First-principles data

We ran r2SCAN+rVV10 on a free-standing ZrO2 slab (parent phase: monoclinic P21/c, orientation: (010), cation layers: 6) (HF coverage of 1 per 27 Å² on each side) (remark: not checked against measurements) and found that its average bond distance in metal layer 1 counting inward from the surface (mean of top and bottom) is 2.117 Å, its average bond distance in metal layer 2 counting inward from the surface (mean of top and bottom) is 2.141 Å and its average bond distance in metal layer 3 counting inward from the surface (mean of top and bottom) is 2.144 Å.
When a Zn atom (neighbours O at 1.91, 1.92, 1.94 and 2.04 Å; nearest metal Zn at 2.86 Å; 2.08 Å from the defect) at an O vacancy (charge +2; the missing O was bonded to 3 In and 1 Zn; nearest metals Zn at 2.1 Å, In at 2.2 Å, In at 2.8 Å, In at 2.9 Å and Ga at 3.1 Å) in amorphous oxide with a metal composition of In:Ga:Zn = 2:1:1 is calculated with r²SCAN (remark: not checked against measurements; a learned potential made the glass; includes a lasting rearrangement of the glass; without the cell's charged background, about 0.2 eV higher per unit of positive charge; with the core hole its sign may differ), the Zn 1s binding energy shift without final-state effects, relative to the Zn average in the defect-free film is 0.48 eV and the initial-state ΔBE(Zn 1s) vs. the same atom without the defect is 0.77 eV.
We ran LDA on r2SCAN+rVV10 geometries on a free-standing HfO2 slab (parent phase: tetragonal P42/nmc, orientation: (110), cation layers: 6) (reference cell for hkl: 3.6 × 3.6 × 5.2 Å, adsorbate loading per face: 2 NH3 per 26 Å²) (remark: not checked against measurements; the film left that phase as it relaxed, and what it became depends on the search; the phase may yet survive in DFT; sensitive to the arrangement of H) and found that its abs. face-to-face vacuum-level offset is 0.00 eV.
We ran r2SCAN+rVV10 on bis(ethylcyclopentadienyl)ruthenium adsorbed on a full inhibitor layer of ethanethiol (bound by EtSH → C2H5S* + ½ H2; 6.3 per nm²), less one molecule per cell, on clean Ru(0001) (lateral cell area: 1.57 nm²) and found that its minimum Ru(molecule)–H(inhibitor) distance is 3.10 Å, its height of the precursor's Ru relative to the undisturbed layer's topmost non-H atom is 3.0 Å and its adsorbate net charge from Bader analysis is 0.01 e.
We ran RPA+rSE@PBEsol//r2SCAN+rVV10 on AlMe3 adsorbed on α-cristobalite SiO2(101) with 2.4 OSiMe3 and 2.4 OH per nm² (adsorbed without dissociation, 0.61/nm²) (remark: not checked against measurements; distant slab atoms move, so it may depend on the cell's size; one of several forms of this termination; counts from the monomer, though the vapour can be largely dimers) and found that its adsorption energy, negative when adsorption is favourable is -0.92 eV.
We ran HSE06 on Si on Mo's site in free-standing monolayer 2H-MoSe2 (remark: the spin is unsure; may be a broken-symmetry spin state; such sites, shapes and spins missed their lab check) and found that its M_tot (spin only, q = +1) is 1 Bohr magnetons.
When a freestanding (100)-oriented film of rocksalt MgO (Fm-3m, 6 cation layers thick) (pristine surface) is calculated with one-shot HSE06 on r2SCAN+rVV10 orbitals and geometries (remark: not checked against measurements), the E_surf (mean of both faces) is 0.98 J/m^2 and the energy relative to the bulk rock salt (Fm-3m) phase is 178.7 meV per cation.
We ran r²SCAN on the Σ35 (513)[11-2] symmetric tilt grain boundary in fcc Ag and found that its radius of the largest sphere that contains no nucleus is 2.15 Å.